Computed values

Task: estimate the rev-vdW-DF2//r2SCAN+rVV10 result for N2O adsorbed on bare Si(100), with buckled dimers (p(2×2)) (coverage 0.85 per nm², reacted: split into N2 (unbound) and O (on Si), 1 N-O bond opened) (remark: the same calculation in r2SCAN+rVV10 missed its lab check; other products may be lower).
Answer: E_ads for reactive adsorption from the gas phase (negative if exothermic) -4.03 eV

Q: What does r2SCAN+rVV10 give for SiH2Cl2 adsorbed on the clean NiSi(010) surface, indexed in the Pnma setting with b shortest (coverage 0.89 per nm², reacted: split into SiH2Cl (on Ni and Si) and Cl (on Si), 1 Si-Cl bond opened) (remark: not checked against measurements; the thin slab distorts; the surface is metastable, as it has a lower form; other products may be lower)?
A: The E_ads for reactive adsorption from the gas phase (negative if exothermic) is -1.96 eV.

Task: estimate the r2SCAN+rVV10 result for EtI adsorbed on bare Mo(110) (coverage 0.89 per nm², reacted: split into C2H5 (on Mo) and I (on Mo), 1 I-C bond opened) (remark: this method missed its lab check; other products may be lower).
Answer: E_ads for reactive adsorption from the gas phase (negative if exothermic) -3.78 eV

Q: What does r2SCAN+rVV10 give for SiH4 adsorbed on the bare (0001) facet of Ru (coverage 0.99 per nm², reacted: split into SiH (on Ru) and 3 × H (on Ru), 3 Si-H bonds opened) (remark: this method missed its lab check)?
A: The E_ads for reactive adsorption from the gas phase (negative if exothermic) is -3.78 eV.

Q: What does rev-vdW-DF2//r2SCAN+rVV10 give for ClF3 adsorbed on amorphous Si3N4 with 4.3 NH2 and 4.3 NH per nm² (coverage 0.86 per nm², reacted: split into FCl (unbound) and 2 × F (on Si), 2 Cl-F bonds opened) (remark: not checked against measurements; one small patch, and a learned potential made the glass; the surface is metastable, as it has a lower form; other products may be lower)?
A: The E_ads for reactive adsorption from the gas phase (negative if exothermic) is -4.11 eV.

Q: What does rev-vdW-DF2 give for MoF6 adsorbed on W(110), with half a layer of O in threefold hollows (2×1) (coverage 0.88 per nm², reacted: split into MoF5 (on O and W) and F (on W), 1 Mo-F bond opened) (remark: not checked against measurements; other products may be lower)?
A: The E_ads for reactive adsorption from the gas phase (negative if exothermic) is -1.55 eV.

Task: estimate the rev-vdW-DF2//r2SCAN+rVV10 result for HCl/Si0.5Ge0.5(100)-p(2×2), bare surface, buckled dimers (coverage 0.82 per nm², reacted: split into Cl (on Si) and H (on Ge), 1 Cl-H bond opened) (remark: the same calculation in r2SCAN+rVV10 missed its lab check; one random arrangement of the alloy; other products may be lower).
Answer: E_ads for reactive adsorption from the gas phase (negative if exothermic) -2.09 eV

Task: estimate the HSE06-D3//r2SCAN+rVV10 result for SiCl4 adsorbed on hydroxylated tetragonal SrTiO3(001), SrO-ended, with 3.3 OH that bridge two Sr and 3.3 lattice OH per nm² (coverage 0.83 per nm², reacted: split into SiCl3 (on O and Sr) and Cl (on Sr), 1 Si-Cl bond opened) (remark: not checked against measurements; the real surface's reconstruction is left out; the surface is metastable, as it has a lower form; other products may be lower).
Answer: E_ads for reactive adsorption from the gas phase (negative if exothermic) -3.44 eV

Q: What does RPBE-D3//r2SCAN+rVV10 give for SiH3(NMe2) adsorbed on bare rutile TiO2(110) (coverage 0.87 per nm², reacted: its Si on 2 O, rearranged, and in the adsorbate 1 Si-H bond opened and 1 N-H bond formed) (remark: not checked against measurements; electrons probably enter the slab's conduction band, so it's sensitive to the cell and method; depends on the slab's thickness; other products may be lower)?
A: The E_ads for reactive adsorption from the gas phase (negative if exothermic) is -1.99 eV.

Task: estimate the r2SCAN+rVV10 result for OH adsorbed on hydroxylated wurtzite ZnO(10-10), with 3.0 terminal OH, 3.0 bridging OH and 3.0 H2O per nm² (coverage 0.75 per nm², reacted: OH2 (with H from the surface, unbound)) (remark: not checked against measurements; other products may be lower).
Answer: E_ads for reactive adsorption from the gas phase (negative if exothermic) -0.92 eV

Task: estimate the RPBE-D3//r2SCAN+rVV10 result for NiCp2 adsorbed on α-cristobalite SiO2(101) with 2.4 OSiMe3 and 2.4 OH per nm² (coverage 0.61 per nm², reacted: NiC11H13 (with CH3 from the surface, on Si), 2 Ni-C bonds opened) (remark: not checked against measurements; one of several forms of this termination; other products may be lower).
Answer: E_ads for reactive adsorption from the gas phase (negative if exothermic) -0.74 eV

Task: estimate the rev-vdW-DF2 result for RuO4 on the bare RuAl(110) surface (coverage 1.00 per nm², reacted: split into RuO2 (on Al and Ru) and 2 × O (on Al and Ru), 2 Ru-O bonds opened) (remark: the same calculation in r2SCAN+rVV10 missed its lab check; other products may be lower).
Answer: E_ads for reactive adsorption from the gas phase (negative if exothermic) -6.47 eV

Task: estimate the r2SCAN+rVV10 result for Ni(PF3)4 adsorbed on bare Cu(111) (coverage 1.14 per nm², reacted: split into NiP3F9 (on Cu) and PF3 (on Cu), 1 Ni-P bond opened) (remark: this method missed its lab check; other products may be lower).
Answer: E_ads for reactive adsorption from the gas phase (negative if exothermic) -1.92 eV

Task: estimate the rev-vdW-DF2//r2SCAN+rVV10 result for SiH3(NMe2) adsorbed on fluorinated monoclinic HfO2(001), with 7.6 bridging F per nm² (coverage 0.95 per nm², reacted: split into SiC2H8N (on Hf and O) and H (on Hf), 1 Si-H bond opened) (remark: not checked against measurements; one of several forms of this termination; the surface is metastable, as it has a lower form; other products may be lower).
Answer: E_ads for reactive adsorption from the gas phase (negative if exothermic) -1.05 eV

Q: What does rev-vdW-DF2//r2SCAN+rVV10 give for adsorbed atomic N on (2×1) Ge(100) in which every dimer has one OH at one end and one H at the other, the OH ends all on the same side of the row (coverage 0.78 per nm², reacted: NH (with H from the surface, on Ge)) (remark: not checked against measurements; other products may be lower)?
A: The E_ads for reactive adsorption from the gas phase (negative if exothermic) is -4.20 eV.

Q: What does r2SCAN+rVV10 give for Cl2 adsorbed on bare Al(111) (coverage 0.91 per nm², reacted: split into 2 × Cl (on Al), 1 Cl-Cl bond opened) (remark: this method missed its lab check)?
A: The E_ads for reactive adsorption from the gas phase (negative if exothermic) is -4.57 eV.

Q: What does rev-vdW-DF2//r2SCAN+rVV10 give for HfCl4 on AlN(0001), top Al atoms three-quarters OH-terminated and one-quarter H2O-terminated (coverage 1.00 per nm², reacted: split into HfCl3 (on O) and Cl (unbound), 1 Hf-Cl bond opened) (remark: not checked against measurements; the slab has an unscreened polarization field; the surface is metastable, as it has a lower form; other products may be lower)?
A: The E_ads for reactive adsorption from the gas phase (negative if exothermic) is -2.17 eV.

Task: estimate the rev-vdW-DF2//r2SCAN+rVV10 result for NF3 adsorbed on bare bixbyite In2O3(111) (coverage 0.56 per nm², reacted: split into NO (with O from the surface, on O) and 3 × F (on In), 3 F-N bonds opened) (remark: not checked against measurements; other products may be lower).
Answer: E_ads for reactive adsorption from the gas phase (negative if exothermic) -5.80 eV

Task: estimate the r2SCAN+rVV10 result for thiophene adsorbed on bare θ-TaN(0001), ending in Ta (coverage 1.12 per nm², reacted: split into 2 × C2H2 (on Ta) and S (on Ta), 1 C-C and 2 S-C bonds opened) (remark: this method missed its lab check; the surface is metastable, as it has a lower form; other products may be lower).
Answer: E_ads for reactive adsorption from the gas phase (negative if exothermic) -10.90 eV

Q: What does RPBE-D3//r2SCAN+rVV10 give for Ta(NtBu)(NEt2)3 adsorbed on amorphous Al2O3 with 7.2 OH per nm² (coverage 0.45 per nm², reacted: TaC16H41N4 (with H2 from the surface, on O)) (remark: not checked against measurements; one small patch, and a learned potential made the glass; the surface is metastable, as it has a lower form; other products may be lower)?
A: The E_ads for reactive adsorption from the gas phase (negative if exothermic) is -2.08 eV.

Task: estimate the RPBE-D3//r2SCAN+rVV10 result for SiH2I2 adsorbed on bare bixbyite Y2O3(111) (coverage 0.52 per nm², reacted: split into SiH2I (on O and Y) and I (on Y), 1 I-Si bond opened) (remark: not checked against measurements; other products may be lower).
Answer: E_ads for reactive adsorption from the gas phase (negative if exothermic) -3.69 eV

Q: What does r2SCAN+rVV10 give for InMe3 adsorbed on bare GaAs(110) (coverage 0.74 per nm², reacted: split into InC2H6 (on As) and CH3 (on Ga), 1 In-C bond opened) (remark: this method missed its lab check; other products may be lower)?
A: The E_ads for reactive adsorption from the gas phase (negative if exothermic) is -1.81 eV.

Task: estimate the RPBE-D3//r2SCAN+rVV10 result for Si2H6 on rutile-phase SnO2(110) bearing 4.7 singly coordinated OH and 4.7 bridging OH per nm² (coverage 0.78 per nm², reacted: split into 2 × SiH3 (on O), 1 Si-Si bond opened) (remark: not checked against measurements; electrons probably enter the slab's conduction band, so it's sensitive to the cell and method; depends on the slab's thickness; other products may be lower).
Answer: E_ads for reactive adsorption from the gas phase (negative if exothermic) -1.42 eV

Task: estimate the r2SCAN+rVV10 result for SiMe3(OMe) adsorbed on bare C54-TiSi2(001) (coverage 0.64 per nm², reacted: split into SiC3H9 (on Si and Ti) and CH3O (on Ti), 1 Si-O bond opened) (remark: not checked against measurements; the thin slab distorts; the surface is metastable, as it has a lower form; other products may be lower).
Answer: E_ads for reactive adsorption from the gas phase (negative if exothermic) -1.51 eV

Q: What does RPBE-D3//r2SCAN+rVV10 give for O3 on defective single-layer MoS2 (unsupported), with 1 in 16 S sites of the top S layer vacant (coverage 0.72 per nm², reacted: split into O (on Mo) and O2 (unbound), 1 O-O bond opened) (remark: not checked against measurements; other products may be lower)?
A: The E_ads for reactive adsorption from the gas phase (negative if exothermic) is -5.43 eV.

Task: estimate the r2SCAN+rVV10 result for the B2H6/CoSi2(111) adsorption system, bare substrate with Si-Co-Si trilayer termination (coverage 0.91 per nm², reacted: split into B2H5 (on Co and Si) and H (on Co), 1 B-H bond opened) (remark: not checked against measurements; other products may be lower).
Answer: E_ads for reactive adsorption from the gas phase (negative if exothermic) -1.26 eV

Task: estimate the rev-vdW-DF2 result for GaCl3 adsorbed on the bare (0001) facet of Co (coverage 1.19 per nm², reacted: split into GaCl (on Co) and 2 × Cl (on Co), 2 Ga-Cl bonds opened) (remark: the same calculation in r2SCAN+rVV10 missed its lab check; counts from the monomer, though the vapour can be largely dimers; other products may be lower).
Answer: E_ads for reactive adsorption from the gas phase (negative if exothermic) -3.35 eV

Task: estimate the RPBE result for HCl adsorbed on bare ZrN(100) (coverage 0.73 per nm², reacted: split into Cl (on Zr) and H (on Zr), 1 Cl-H bond opened) (remark: the same calculation in r2SCAN+rVV10 missed its lab check; the program warned about an electronic state).
Answer: E_ads for reactive adsorption from the gas phase (negative if exothermic) -2.04 eV

Task: estimate the vdW-DF2 result for H2O2 adsorbed on TiN(111), with a full layer of O in the places of the next N (coverage 1.08 per nm², reacted: split into 2 × OH (on Ti), 1 O-O bond opened) (remark: not checked against measurements; an idealized termination; other products may be lower).
Answer: E_ads for reactive adsorption from the gas phase (negative if exothermic) -5.46 eV

Q: What does vdW-DF2 give for AsH3 adsorbed on the bare (111) facet of Rh (coverage 1.01 per nm², reacted: split into As (on Rh) and 3 × H (on Rh), 3 As-H bonds opened) (remark: the same calculation in r2SCAN+rVV10 missed its lab check; other products may be lower)?
A: The E_ads for reactive adsorption from the gas phase (negative if exothermic) is -2.80 eV.

Q: What does r2SCAN+rVV10 give for OH adsorbed on 4H-SiC(0001), with one OH on each top Si atom (coverage 1.02 per nm², reacted: OH2 (with H from the surface, unbound)) (remark: not checked against measurements; an idealized termination; other products may be lower)?
A: The E_ads for reactive adsorption from the gas phase (negative if exothermic) is -0.65 eV.

Q: What does HSE06-D3//r2SCAN+rVV10 give for H2S on am-InGaZnO4 with a surface OH concentration of 6.9×10¹⁴ cm⁻² (coverage 0.86 per nm², reacted: split into SH (on Zn) and H (on O), 1 S-H bond opened) (remark: not checked against measurements; one small patch, and a learned potential made the glass; the surface is metastable, as it has a lower form; other products may be lower)?
A: The E_ads for reactive adsorption from the gas phase (negative if exothermic) is -1.26 eV.